DFT-LDA gives the (11-20) surface of Mg2SeTe (R-3m) (10.0 Å film) a conduction band minimum below the vacuum level of 4.60 eV.